Relaxed structures from a DFT study of La on Zr's site next to Ti on Zr's site in ZrO2 (P21/c)

They can include metastable forms and reference structures, such as a clean host or a free molecule. Learned potentials proposed many of the starting structures, and made any amorphous part.

A periodic cell (LaO96TiZr46, charge -1), relaxed in HSE06:
144
Lattice="-4.2653 -10.3944 -5.2491 4.2653 -10.3944 5.2491 -11.1837 5.1972 5.2491" pbc="T T T"
Zr -3.345 -10.167 -3.706
O -4.946 -9.067 -2.712
O -4.505 -11.753 -2.469
O -4.482 -6.538 -2.499
O -7.757 -9.485 -1.868
O -2.605 -14.699 -1.839
O -2.605 -9.504 -1.834
O -2.646 -4.357 -1.81
Zr -6.056 -10.617 -1.528
Zr -6.057 -5.415 -1.52
Zr -3.82 -13.224 -1.093
Zr -8.954 -8.015 -1.108
Zr -3.827 -8.025 -1.088
O -2.145 -17.273 -0.755
O -7.255 -12.101 -0.808
O -2.131 -12.091 -0.787
O -12.407 -6.897 -0.791
O -7.255 -6.903 -0.789
O -2.109 -6.926 -0.791
O -0.212 -9.116 -0.195
O -5.388 -14.335 -0.118
O -0.237 -14.297 -0.131
O -10.525 -9.126 -0.137
O -5.419 -9.144 -0.118
O -0.231 -3.954 -0.107
O -10.501 -3.926 -0.131
O -5.406 -3.943 -0.107
O -0.103 -19.359 0.025
O -4.936 -11.669 0.133
O -10.072 -6.461 0.115
O -4.926 -6.47 0.119
O -3.048 -13.916 0.78
O -8.205 -8.689 0.784
O -3.118 -8.686 0.779
O -13.245 -3.533 0.786
O -8.195 -3.475 0.802
O -3.093 -3.526 0.859
Zr -1.302 -17.944 1.138
Zr -6.5 -12.778 1.099
Zr -1.362 -12.776 1.102
Zr -11.645 -7.585 1.081
Zr -6.494 -7.585 1.098
Zr -1.368 -7.614 1.111
Zr -11.611 -2.374 1.111
Zr -6.49 -2.361 1.094
Zr -1.354 -2.427 1.12
Zr 0.797 -10.136 1.441
Zr -4.257 -15.367 1.537
Zr 0.91 -15.355 1.53
Zr -9.4 -10.177 1.526
Zr -4.263 -10.193 1.536
Zr -9.391 -4.975 1.512
Zr 0.914 -5.001 1.524
Zr -4.241 0.238 1.487
Zr -4.256 -5.003 1.551
O -7.696 -11.286 1.834
O -12.835 -6.113 1.842
O -7.68 -6.082 1.816
O -7.701 -0.885 1.837
O -2.526 -0.866 1.794
O -2.555 -16.488 1.857
O -2.615 -11.364 1.855
O -2.527 -6.112 1.855
O -0.939 -9.241 2.259
O -0.689 -14.275 2.496
O -5.816 -14.25 2.503
O -10.978 -9.053 2.5
O -5.837 -9.063 2.51
O -10.945 -3.863 2.487
O -5.816 -3.864 2.506
O -0.664 -3.924 2.512
O -5.815 1.331 2.471
O -0.218 -11.749 2.734
O -10.5 -6.533 2.731
O -5.365 -6.548 2.742
O -5.358 -1.329 2.73
O -5.357 -16.931 2.752
O -10.495 -11.67 2.765
O -5.384 -11.726 2.756
O -0.203 -6.68 2.832
O -10.509 -1.325 2.76
O 1.284 -9.222 3.335
O -8.621 -14.693 3.421
O -3.493 -14.691 3.427
O -8.641 -9.491 3.407
O -3.519 -9.513 3.424
O -8.631 -4.3 3.406
O -3.494 -4.341 3.446
O -8.642 0.921 3.407
Zr -6.928 -15.808 3.725
Zr -12.071 -10.587 3.727
Zr -6.922 -10.59 3.727
Zr -1.753 -10.567 3.692
Zr -1.758 -5.464 3.736
Zr -12.084 -5.433 3.702
Zr -6.928 -5.415 3.717
Zr -12.097 -0.232 3.739
Zr -6.933 -0.208 3.704
Zr -9.838 -8.009 4.142
Zr -9.823 -2.813 4.137
Zr -4.687 -2.833 4.138
Zr -9.874 2.401 4.146
Zr -9.781 -13.176 4.159
Zr -4.673 -13.188 4.154
Zr 0.425 -13.242 4.167
Zr -4.698 -8.018 4.157
Ti 0.554 -7.896 4.29
O -8.122 -6.918 4.422
O 2.125 -12.293 4.515
O -8.114 -12.067 4.474
O -2.971 -12.086 4.467
O -2.988 -6.91 4.468
O -8.131 -1.678 4.451
O -6.266 -9.116 5.14
O -1.036 -9.053 5.068
O -6.262 -3.929 5.112
O -11.002 -6.453 5.333
O -5.807 -6.446 5.344
O -10.968 -11.6 5.37
O -5.788 -11.64 5.377
O -0.653 -11.631 5.362
O -0.634 -6.452 5.392
O -10.963 -1.278 5.396
O -5.799 -1.257 5.362
O -10.91 3.883 5.475
O -9.085 -8.699 6.03
O -3.923 -8.692 6.037
O 1.269 -8.686 5.984
O -9.072 -3.491 6.022
O -3.932 -3.485 6.032
O -9.068 1.663 6.029
Zr -2.212 -7.576 6.333
Zr -7.361 -2.361 6.333
Zr -7.396 -7.532 6.354
Zr -5.147 -10.148 6.787
Zr -5.127 -4.982 6.773
O -8.695 -6.101 6.957
O -8.578 -11.299 7.089
O -3.396 -6.072 7.071
O -8.567 -0.907 7.105
O -6.593 -3.742 7.713
O -6.74 -9.064 7.766
O -6.191 -6.565 7.92
La -7.957 -5.278 9.035

A periodic cell (LaO96TiZr46, charge -2, net moment 1 μB), relaxed in HSE06:
144
Lattice="-4.2653 -10.3944 -5.2491 4.2653 -10.3944 5.2491 -11.1837 5.1972 5.2491" pbc="T T T"
Zr -3.344 -10.164 -3.698
O -4.944 -9.071 -2.708
O -4.493 -11.737 -2.464
O -4.489 -6.542 -2.507
O -2.607 -14.68 -1.846
O -7.765 -9.499 -1.847
O -2.597 -9.497 -1.829
O -2.648 -4.366 -1.813
Zr -6.052 -10.613 -1.528
Zr -6.057 -5.421 -1.528
Zr -3.819 -13.218 -1.097
Zr -8.959 -8.019 -1.103
Zr -3.827 -8.021 -1.093
O -2.108 -17.257 -0.765
O -7.252 -12.104 -0.805
O -2.13 -12.085 -0.785
O -12.399 -6.901 -0.797
O -7.254 -6.911 -0.794
O -2.111 -6.918 -0.798
O -0.218 -9.12 -0.164
O -5.388 -14.325 -0.123
O -0.244 -14.308 -0.124
O -10.527 -9.13 -0.128
O -5.416 -9.137 -0.115
O -0.229 -3.964 -0.104
O -10.498 -3.929 -0.128
O -5.412 -3.946 -0.11
O -0.089 -19.366 0.031
O -4.935 -11.659 0.133
O -10.07 -6.461 0.119
O -4.93 -6.47 0.114
O -3.055 -13.904 0.787
O -8.208 -8.682 0.795
O -3.11 -8.681 0.781
O -13.235 -3.532 0.79
O -8.2 -3.467 0.81
O -3.096 -3.53 0.855
Zr -1.336 -17.952 1.1
Zr -6.496 -12.776 1.096
Zr -1.356 -12.776 1.101
Zr -11.649 -7.585 1.089
Zr -6.495 -7.584 1.096
Zr -1.358 -7.588 1.109
Zr -11.605 -2.376 1.109
Zr -6.485 -2.362 1.093
Zr -1.354 -2.421 1.12
Zr -4.262 -15.37 1.527
Zr 0.904 -15.366 1.527
Zr -9.405 -10.174 1.534
Zr -4.255 -10.184 1.533
Zr 0.823 -10.132 1.486
Zr -9.392 -4.977 1.518
Zr -4.265 -5.001 1.547
Zr 0.894 -5.009 1.531
Zr -4.235 0.244 1.488
O -7.692 -11.282 1.83
O -2.594 -11.332 1.841
O -12.826 -6.104 1.849
O -7.677 -6.072 1.807
O -7.689 -0.872 1.825
O -2.527 -0.886 1.808
O -2.562 -16.483 1.853
O -2.563 -6.119 1.851
O -0.92 -9.148 2.344
O -0.691 -14.281 2.497
O -5.817 -14.25 2.503
O -5.838 -9.062 2.508
O -10.963 -9.036 2.502
O -10.946 -3.86 2.499
O -5.824 -3.865 2.506
O -0.677 -3.89 2.514
O -5.817 1.336 2.496
O -0.238 -11.762 2.727
O -0.206 -6.55 2.731
O -10.494 -6.523 2.74
O -5.371 -6.549 2.739
O -10.499 -1.33 2.747
O -5.362 -1.337 2.735
O -5.354 -16.932 2.754
O -10.495 -11.669 2.763
O -5.376 -11.729 2.752
O 1.303 -9.42 3.339
O -8.621 -14.7 3.427
O -3.498 -14.696 3.431
O -8.641 -9.503 3.416
O -3.531 -9.526 3.436
O -8.636 -4.313 3.417
O -3.499 -4.338 3.443
O -8.644 0.909 3.413
Zr -6.927 -15.81 3.724
Zr -12.093 -10.613 3.738
Zr -6.917 -10.592 3.722
Zr -1.748 -10.565 3.703
Zr -1.752 -5.463 3.723
Zr -12.076 -5.431 3.718
Zr -6.93 -5.417 3.719
Zr -12.092 -0.231 3.728
Zr -6.927 -0.209 3.706
Zr -9.845 -8.013 4.147
Zr -9.827 -2.813 4.146
Zr -4.685 -2.834 4.139
Zr -9.782 -13.171 4.164
Zr -4.67 -13.191 4.154
Zr 0.427 -13.243 4.166
Zr -4.694 -8.016 4.156
Ti 0.471 -7.945 4.24
Zr -9.867 2.395 4.155
O -8.11 -6.939 4.403
O -8.12 -1.693 4.436
O 2.137 -12.314 4.504
O -8.099 -12.079 4.465
O -2.967 -12.092 4.46
O -2.987 -6.917 4.458
O -6.264 -9.122 5.136
O -1.108 -9.101 5.127
O -6.259 -3.932 5.112
O -10.998 -6.467 5.337
O -5.805 -6.445 5.338
O -10.934 -11.609 5.37
O -5.781 -11.64 5.372
O -0.642 -11.649 5.362
O -0.657 -6.437 5.391
O -10.952 -1.28 5.358
O -5.795 -1.255 5.364
O -10.898 3.873 5.486
O -9.086 -8.704 6.031
O 1.274 -8.723 6.013
O -9.069 -3.475 6.029
O -3.93 -3.482 6.036
O -9.066 1.677 6.03
O -3.941 -8.672 6.05
Zr -2.205 -7.581 6.33
Zr -7.387 -7.543 6.347
Zr -7.359 -2.356 6.334
Zr -5.142 -10.15 6.785
Zr -5.122 -4.985 6.774
O -8.667 -6.107 6.926
O -8.568 -11.299 7.08
O -3.389 -6.064 7.067
O -8.559 -0.888 7.082
O -6.582 -3.738 7.709
O -6.738 -9.071 7.766
O -6.167 -6.581 7.911
La -7.934 -5.286 9.032

A periodic cell (LaO96TiZr46, charge -1), relaxed in DD-r2SCAN (20.6% exact exchange):
144
Lattice="-4.2734 -10.3983 -5.2344 4.2734 -10.3983 5.2344 -11.1317 5.1992 5.2344" pbc="T T T"
Zr -3.351 -10.177 -3.694
O -4.948 -9.065 -2.697
O -4.493 -11.758 -2.468
O -4.471 -6.542 -2.498
O -2.621 -14.731 -1.81
O -7.758 -9.515 -1.841
O -2.622 -9.534 -1.805
O -2.67 -4.393 -1.778
Zr -6.041 -10.615 -1.525
Zr -6.042 -5.411 -1.513
Zr -3.813 -13.224 -1.088
Zr -8.933 -8.013 -1.103
Zr -3.819 -8.022 -1.084
O -2.125 -17.305 -0.774
O -7.215 -12.133 -0.833
O -2.108 -12.121 -0.806
O -2.085 -6.956 -0.812
O -12.356 -6.924 -0.808
O -7.216 -6.933 -0.809
O -0.219 -9.121 -0.186
O -5.38 -14.344 -0.11
O -0.242 -14.308 -0.122
O -5.409 -9.151 -0.11
O -10.501 -9.133 -0.129
O -0.236 -3.963 -0.095
O -10.477 -3.93 -0.124
O -5.396 -3.947 -0.1
O -0.107 -19.37 0.032
O -4.913 -11.672 0.127
O -10.034 -6.462 0.108
O -4.903 -6.469 0.114
O -3.053 -13.896 0.8
O -8.195 -8.665 0.805
O -3.123 -8.661 0.801
O -13.22 -3.509 0.809
O -8.186 -3.45 0.823
O -3.107 -3.486 0.888
Zr -1.293 -17.955 1.136
Zr -6.474 -12.788 1.096
Zr -1.349 -12.786 1.1
Zr -11.605 -7.594 1.079
Zr -6.468 -7.592 1.096
Zr -1.357 -7.621 1.106
Zr -11.57 -2.38 1.108
Zr -6.464 -2.368 1.093
Zr -1.343 -2.435 1.119
Zr 0.801 -10.14 1.44
Zr -4.239 -15.378 1.534
Zr 0.913 -15.368 1.528
Zr -9.367 -10.185 1.522
Zr -4.245 -10.201 1.532
Zr -9.358 -4.982 1.509
Zr -4.237 -5.008 1.546
Zr 0.916 -5.011 1.524
Zr -4.223 0.234 1.483
O -2.521 -16.467 1.831
O -7.646 -11.264 1.805
O -2.584 -11.347 1.831
O -12.772 -6.091 1.817
O -7.631 -6.059 1.789
O -2.49 -6.082 1.825
O -7.651 -0.859 1.81
O -2.485 -0.833 1.754
O -0.936 -9.234 2.263
O -5.796 -14.252 2.503
O -0.684 -14.276 2.498
O -10.942 -9.054 2.502
O -5.817 -9.062 2.511
O -10.911 -3.863 2.487
O -5.797 -3.863 2.507
O -0.659 -3.92 2.514
O -5.794 1.335 2.472
O -5.323 -16.94 2.737
O -0.196 -11.751 2.721
O -5.35 -11.732 2.743
O -5.33 -6.551 2.729
O -10.449 -6.538 2.718
O -10.46 -1.328 2.746
O -5.321 -1.33 2.716
O -10.446 -11.677 2.751
O -0.179 -6.682 2.816
O 1.27 -9.247 3.346
O -8.601 -14.723 3.434
O -3.488 -14.722 3.441
O -8.62 -9.52 3.421
O -3.513 -9.542 3.439
O -8.61 -4.329 3.418
O -8.62 0.897 3.419
O -3.489 -4.37 3.46
Zr -6.892 -15.809 3.715
Zr -12.02 -10.588 3.717
Zr -6.886 -10.589 3.719
Zr -1.733 -10.566 3.686
Zr -1.739 -5.459 3.727
Zr -12.031 -5.43 3.691
Zr -6.893 -5.412 3.71
Zr -12.046 -0.226 3.73
Zr -6.896 -0.203 3.694
Zr -9.74 -13.177 4.148
Zr -4.644 -13.188 4.144
Zr -9.794 -8.007 4.133
Zr -4.67 -8.016 4.147
Zr -9.78 -2.809 4.126
Zr -4.658 -2.829 4.126
Zr -9.832 2.407 4.138
Zr 0.439 -13.24 4.155
Ti 0.565 -7.889 4.278
O -8.051 -12.099 4.439
O -2.925 -12.117 4.434
O -8.061 -6.947 4.39
O -2.944 -6.937 4.433
O -8.07 -1.704 4.416
O 2.17 -12.343 4.469
O -6.236 -9.122 5.135
O -1.025 -9.058 5.063
O -6.231 -3.934 5.106
O -10.907 -11.606 5.349
O -0.619 -11.632 5.339
O -10.942 -6.454 5.313
O -5.762 -6.447 5.327
O -5.751 -1.256 5.341
O -5.741 -11.642 5.356
O -0.6 -6.456 5.368
O -10.901 -1.278 5.373
O -10.847 3.884 5.456
O -9.054 -8.676 6.039
O -3.906 -8.669 6.043
O 1.268 -8.661 5.988
O -9.037 -3.47 6.023
O -3.914 -3.46 6.037
O -9.033 1.683 6.035
Zr -2.179 -7.585 6.315
Zr -7.348 -7.54 6.34
Zr -7.312 -2.368 6.315
Zr -5.106 -10.157 6.77
Zr -5.088 -4.989 6.757
O -8.624 -6.076 6.916
O -8.506 -11.277 7.047
O -3.34 -6.049 7.03
O -8.497 -0.885 7.065
O -6.551 -3.742 7.699
O -6.698 -9.065 7.754
O -6.136 -6.569 7.897
La -7.911 -5.277 9.019

A periodic cell (LaO96TiZr46, charge -2, net moment 1 μB), relaxed in DD-r2SCAN (20.6% exact exchange):
144
Lattice="-4.2734 -10.3983 -5.2344 4.2734 -10.3983 5.2344 -11.1317 5.1992 5.2344" pbc="T T T"
Zr -3.349 -10.174 -3.686
O -4.947 -9.071 -2.693
O -4.482 -11.742 -2.464
O -4.48 -6.548 -2.507
O -2.626 -14.715 -1.815
O -7.768 -9.531 -1.819
O -2.616 -9.528 -1.799
O -2.672 -4.402 -1.781
Zr -6.039 -10.612 -1.524
Zr -6.044 -5.417 -1.523
Zr -3.814 -13.217 -1.093
Zr -8.939 -8.017 -1.099
Zr -3.821 -8.018 -1.09
O -2.088 -17.303 -0.794
O -7.214 -12.136 -0.828
O -2.107 -12.117 -0.806
O -12.348 -6.929 -0.814
O -7.217 -6.94 -0.815
O -2.087 -6.949 -0.82
O -0.226 -9.126 -0.155
O -5.382 -14.333 -0.116
O -0.251 -14.319 -0.116
O -10.504 -9.136 -0.12
O -5.408 -9.144 -0.108
O -0.235 -3.972 -0.093
O -10.475 -3.933 -0.12
O -5.404 -3.95 -0.103
O -0.091 -19.376 0.039
O -4.913 -11.661 0.127
O -10.033 -6.461 0.113
O -4.909 -6.468 0.108
O -3.065 -13.883 0.808
O -8.2 -8.658 0.816
O -3.117 -8.654 0.803
O -13.21 -3.507 0.814
O -8.192 -3.441 0.832
O -3.111 -3.49 0.881
Zr -1.329 -17.965 1.098
Zr -6.472 -12.786 1.094
Zr -1.347 -12.788 1.098
Zr -11.61 -7.594 1.088
Zr -6.47 -7.591 1.094
Zr -1.349 -7.592 1.105
Zr -11.563 -2.381 1.107
Zr -6.461 -2.368 1.091
Zr -1.345 -2.429 1.117
Zr -4.248 -15.382 1.523
Zr 0.905 -15.379 1.524
Zr -9.373 -10.182 1.53
Zr -4.237 -10.191 1.53
Zr 0.822 -10.142 1.487
Zr -9.36 -4.984 1.516
Zr -4.25 -5.004 1.542
Zr 0.896 -5.017 1.529
Zr -4.219 0.239 1.483
O -2.529 -16.461 1.823
O -7.643 -11.259 1.802
O -2.562 -11.31 1.813
O -12.763 -6.08 1.823
O -2.529 -6.086 1.819
O -7.629 -6.048 1.781
O -2.49 -0.857 1.772
O -7.641 -0.846 1.799
O -0.916 -9.137 2.348
O -5.799 -14.252 2.503
O -0.687 -14.285 2.497
O -5.818 -9.061 2.508
O -10.93 -9.039 2.503
O -10.911 -3.86 2.501
O -5.808 -3.863 2.507
O -0.673 -3.885 2.514
O -5.798 1.34 2.496
O -5.321 -16.94 2.74
O -0.224 -11.773 2.71
O -10.447 -11.677 2.749
O -5.343 -11.736 2.738
O -5.337 -6.552 2.726
O -0.191 -6.552 2.719
O -10.445 -6.529 2.727
O -10.451 -1.333 2.735
O -5.327 -1.339 2.721
O -8.603 -14.731 3.441
O -3.495 -14.729 3.445
O -3.524 -9.555 3.449
O -8.621 -9.533 3.431
O 1.261 -9.487 3.378
O -8.618 -4.342 3.435
O -8.623 0.884 3.427
O -3.497 -4.364 3.457
Zr -6.891 -15.811 3.715
Zr -12.043 -10.614 3.727
Zr -6.882 -10.591 3.714
Zr -1.726 -10.563 3.695
Zr -1.734 -5.456 3.714
Zr -12.025 -5.427 3.709
Zr -6.896 -5.415 3.712
Zr -12.042 -0.225 3.718
Zr -6.892 -0.204 3.697
Zr -4.642 -13.191 4.142
Zr -9.801 -8.011 4.138
Zr -4.667 -8.014 4.145
Zr -9.785 -2.809 4.138
Zr -4.657 -2.829 4.128
Zr -9.825 2.402 4.146
Zr -9.74 -13.172 4.153
Zr 0.441 -13.242 4.152
Ti 0.482 -7.948 4.226
O -8.037 -12.111 4.43
O -2.922 -12.122 4.426
O -8.05 -6.97 4.371
O -2.946 -6.943 4.423
O -8.06 -1.723 4.402
O 2.181 -12.363 4.457
O -6.235 -9.128 5.131
O -1.096 -9.105 5.119
O -6.23 -3.935 5.107
O -0.611 -11.65 5.339
O -10.876 -11.613 5.348
O -10.938 -6.466 5.319
O -5.761 -6.445 5.32
O -10.892 -1.278 5.337
O -5.749 -1.253 5.343
O -5.734 -11.641 5.351
O -0.628 -6.439 5.366
O -10.837 3.876 5.465
O -9.057 -8.679 6.041
O 1.278 -8.704 6.02
O -3.914 -3.457 6.042
O -9.042 -3.449 6.045
O -9.034 1.702 6.038
O -3.924 -8.65 6.055
Zr -2.174 -7.588 6.312
Zr -7.341 -7.55 6.333
Zr -7.311 -2.362 6.319
Zr -5.102 -10.158 6.767
Zr -5.084 -4.991 6.757
O -8.595 -6.076 6.882
O -8.497 -11.274 7.037
O -3.335 -6.041 7.027
O -8.487 -0.86 7.039
O -6.54 -3.737 7.696
O -6.696 -9.071 7.753
O -6.114 -6.585 7.888
La -7.888 -5.281 9.017

A periodic cell (LaO96TiZr46, charge -1), relaxed in r2SCAN:
144
Lattice="-4.2817 -10.4501 -5.2588 4.2817 -10.4501 5.2588 -11.1779 5.2251 5.2588" pbc="T T T"
Zr -3.36 -10.224 -3.713
O -4.966 -9.11 -2.711
O -4.502 -11.816 -2.479
O -4.48 -6.576 -2.508
O -2.629 -14.808 -1.813
O -7.785 -9.568 -1.843
O -2.63 -9.585 -1.809
O -2.676 -4.416 -1.782
Zr -6.059 -10.672 -1.529
Zr -6.06 -5.443 -1.519
Zr -3.828 -13.294 -1.096
Zr -8.966 -8.058 -1.111
Zr -3.833 -8.066 -1.091
O -2.131 -17.393 -0.781
O -7.24 -12.197 -0.841
O -2.114 -12.186 -0.816
O -12.398 -6.962 -0.817
O -7.24 -6.971 -0.818
O -2.092 -6.993 -0.82
O -0.225 -9.168 -0.187
O -5.403 -14.415 -0.112
O -0.247 -14.38 -0.124
O -10.541 -9.179 -0.13
O -5.431 -9.197 -0.111
O -10.518 -3.951 -0.125
O -5.418 -3.967 -0.101
O -0.24 -3.982 -0.096
O -0.113 -19.467 0.029
O -4.927 -11.729 0.128
O -10.066 -6.493 0.11
O -4.917 -6.501 0.115
O -3.066 -13.96 0.809
O -8.226 -8.705 0.814
O -3.135 -8.701 0.809
O -13.269 -3.523 0.818
O -8.217 -3.464 0.832
O -3.118 -3.499 0.896
Zr -1.299 -18.041 1.144
Zr -6.497 -12.848 1.103
Zr -1.354 -12.845 1.106
Zr -1.362 -7.654 1.114
Zr -11.645 -7.627 1.086
Zr -6.491 -7.625 1.103
Zr -11.611 -2.387 1.115
Zr -6.486 -2.375 1.099
Zr -1.347 -2.441 1.126
Zr 0.801 -10.188 1.445
Zr -4.259 -15.45 1.539
Zr 0.912 -15.44 1.533
Zr -9.404 -10.232 1.527
Zr -4.265 -10.247 1.537
Zr -9.395 -5.003 1.514
Zr 0.914 -5.03 1.529
Zr -4.242 0.24 1.488
Zr -4.257 -5.028 1.551
O -2.531 -16.544 1.834
O -2.592 -11.396 1.831
O -7.675 -11.317 1.809
O -12.819 -6.117 1.82
O -7.66 -6.085 1.793
O -2.502 -6.11 1.829
O -7.68 -0.86 1.813
O -2.496 -0.835 1.759
O -0.94 -9.273 2.281
O -5.823 -14.322 2.514
O -0.692 -14.345 2.508
O -10.988 -9.1 2.512
O -5.844 -9.107 2.522
O -10.956 -3.882 2.499
O -5.824 -3.881 2.517
O -0.668 -3.937 2.525
O -5.822 1.342 2.484
O -0.197 -11.81 2.734
O -10.487 -6.572 2.731
O -5.349 -6.584 2.743
O -5.341 -1.338 2.73
O -5.342 -17.025 2.751
O -5.368 -11.792 2.756
O -10.484 -11.737 2.765
O -0.18 -6.712 2.829
O -10.497 -1.335 2.76
O -8.655 -9.572 3.442
O 1.277 -9.305 3.365
O -8.646 -4.353 3.439
O -8.655 0.898 3.44
O -8.638 -14.802 3.456
O -3.506 -14.799 3.462
O -3.53 -9.593 3.459
O -3.506 -4.394 3.481
Zr -6.919 -15.893 3.735
Zr -12.065 -10.645 3.737
Zr -6.912 -10.646 3.738
Zr -1.741 -10.621 3.706
Zr -12.078 -5.462 3.71
Zr -1.749 -5.489 3.746
Zr -6.92 -5.443 3.728
Zr -12.092 -0.232 3.75
Zr -6.923 -0.209 3.714
Zr -9.836 -8.052 4.15
Zr -9.822 -2.828 4.143
Zr -4.681 -2.847 4.143
Zr -4.668 -13.258 4.161
Zr 0.434 -13.309 4.172
Zr -9.782 -13.247 4.166
Zr -4.693 -8.061 4.164
Zr -9.873 2.414 4.155
Ti 0.558 -7.934 4.292
O -2.94 -12.18 4.448
O -8.096 -6.984 4.405
O -2.96 -6.975 4.449
O -8.105 -1.717 4.432
O 2.172 -12.404 4.487
O -8.085 -12.163 4.454
O -1.04 -9.105 5.087
O -6.262 -3.955 5.129
O -6.269 -9.168 5.157
O -10.984 -6.486 5.339
O -10.949 -11.664 5.375
O -5.765 -11.699 5.382
O -0.625 -11.689 5.365
O -5.786 -6.479 5.352
O -0.61 -6.485 5.394
O -10.944 -1.284 5.399
O -5.776 -1.262 5.367
O -10.888 3.904 5.481
O 1.261 -8.698 6.027
O -9.094 -8.717 6.071
O -3.929 -8.709 6.076
O -9.078 -3.485 6.056
O -3.935 -3.475 6.07
O -9.073 1.696 6.069
Zr -2.193 -7.618 6.346
Zr -7.345 -2.375 6.347
Zr -7.379 -7.574 6.37
Zr -5.135 -10.203 6.8
Zr -5.116 -5.01 6.785
O -8.662 -6.106 6.945
O -8.545 -11.33 7.076
O -3.361 -6.076 7.058
O -8.538 -0.887 7.094
O -6.588 -3.762 7.734
O -6.735 -9.11 7.789
O -6.163 -6.604 7.935
La -7.943 -5.31 9.058

A periodic cell (LaO96TiZr46, charge -2, net moment 1 μB), relaxed in r2SCAN:
144
Lattice="-4.2817 -10.4501 -5.2588 4.2817 -10.4501 5.2588 -11.1779 5.2251 5.2588" pbc="T T T"
Zr -3.359 -10.22 -3.705
O -4.968 -9.114 -2.71
O -4.491 -11.801 -2.475
O -4.49 -6.581 -2.517
O -2.632 -14.788 -1.82
O -7.793 -9.58 -1.825
O -2.625 -9.578 -1.803
O -2.679 -4.425 -1.786
Zr -6.056 -10.669 -1.529
Zr -6.061 -5.448 -1.527
Zr -3.829 -13.288 -1.1
Zr -8.971 -8.061 -1.107
Zr -3.836 -8.062 -1.098
O -2.108 -17.39 -0.804
O -7.238 -12.199 -0.836
O -2.112 -12.18 -0.815
O -12.39 -6.967 -0.823
O -7.241 -6.977 -0.823
O -2.094 -6.986 -0.828
O -0.233 -9.172 -0.154
O -5.403 -14.408 -0.117
O -0.256 -14.391 -0.118
O -10.544 -9.183 -0.122
O -5.429 -9.19 -0.11
O -10.517 -3.953 -0.12
O -5.425 -3.97 -0.104
O -0.239 -3.991 -0.095
O -0.099 -19.473 0.035
O -4.927 -11.719 0.128
O -10.065 -6.493 0.116
O -4.922 -6.5 0.11
O -3.077 -13.946 0.817
O -8.229 -8.699 0.823
O -3.127 -8.696 0.81
O -13.261 -3.521 0.822
O -8.222 -3.457 0.84
O -3.121 -3.504 0.89
Zr -1.339 -18.05 1.103
Zr -6.494 -12.845 1.101
Zr -1.351 -12.847 1.105
Zr -11.65 -7.627 1.095
Zr -6.492 -7.624 1.101
Zr -1.352 -7.625 1.111
Zr -11.605 -2.388 1.114
Zr -6.483 -2.376 1.099
Zr -1.349 -2.435 1.124
Zr -4.266 -15.454 1.528
Zr 0.903 -15.451 1.529
Zr -9.41 -10.229 1.535
Zr -4.256 -10.237 1.534
Zr 0.822 -10.187 1.492
Zr -9.398 -5.004 1.521
Zr -4.266 -5.025 1.548
Zr 0.895 -5.036 1.533
Zr -4.238 0.245 1.488
O -2.539 -16.538 1.827
O -2.568 -11.358 1.815
O -7.672 -11.313 1.806
O -12.81 -6.106 1.827
O -7.659 -6.076 1.786
O -2.537 -6.117 1.826
O -2.499 -0.855 1.774
O -7.67 -0.85 1.803
O -0.918 -9.172 2.371
O -0.696 -14.354 2.508
O -5.827 -14.323 2.515
O -10.975 -9.085 2.514
O -5.845 -9.106 2.519
O -10.957 -3.878 2.513
O -5.834 -3.883 2.517
O -0.682 -3.903 2.525
O -5.827 1.346 2.507
O -0.223 -11.829 2.725
O -10.483 -6.563 2.742
O -5.356 -6.586 2.74
O -0.179 -6.583 2.732
O -10.489 -1.341 2.749
O -5.346 -1.348 2.734
O -5.341 -17.025 2.755
O -5.361 -11.795 2.751
O -10.484 -11.737 2.762
O 1.267 -9.53 3.401
O -8.658 0.884 3.447
O -8.64 -14.808 3.462
O -3.512 -14.806 3.466
O -8.655 -9.583 3.45
O -3.54 -9.605 3.469
O -8.653 -4.366 3.455
O -3.51 -4.39 3.477
Zr -6.919 -15.894 3.735
Zr -12.092 -10.674 3.746
Zr -6.909 -10.648 3.733
Zr -1.735 -10.62 3.716
Zr -12.072 -5.459 3.728
Zr -1.738 -5.494 3.735
Zr -6.923 -5.447 3.731
Zr -12.088 -0.23 3.737
Zr -6.918 -0.211 3.716
Zr -4.679 -2.85 4.144
Zr -4.666 -13.262 4.16
Zr 0.436 -13.311 4.17
Zr -9.783 -13.242 4.17
Zr -9.844 -8.057 4.155
Zr -4.69 -8.059 4.163
Ti 0.467 -7.996 4.234
Zr -9.827 -2.828 4.155
Zr -9.866 2.409 4.162
O -8.073 -12.174 4.447
O -2.938 -12.185 4.441
O -8.087 -7.005 4.389
O -2.963 -6.98 4.443
O -8.096 -1.735 4.418
O 2.182 -12.423 4.475
O -1.106 -9.148 5.141
O -6.261 -3.957 5.129
O -6.268 -9.174 5.154
O -10.98 -6.498 5.347
O -5.785 -6.478 5.346
O -10.925 -11.672 5.373
O -5.758 -11.699 5.377
O -0.618 -11.706 5.364
O -0.63 -6.475 5.395
O -10.934 -1.284 5.362
O -5.773 -1.26 5.368
O -10.878 3.897 5.49
O 1.261 -8.735 6.048
O -9.097 -8.72 6.073
O -3.945 -8.693 6.088
O -9.081 -3.466 6.077
O -3.935 -3.472 6.074
O -9.072 1.715 6.07
Zr -2.187 -7.621 6.346
Zr -7.343 -2.369 6.349
Zr -7.373 -7.584 6.363
Zr -5.13 -10.205 6.797
Zr -5.112 -5.013 6.785
O -8.635 -6.105 6.913
O -8.538 -11.328 7.066
O -3.357 -6.069 7.057
O -8.527 -0.862 7.067
O -6.578 -3.757 7.731
O -6.734 -9.117 7.788
O -6.143 -6.62 7.926
La -7.921 -5.315 9.056
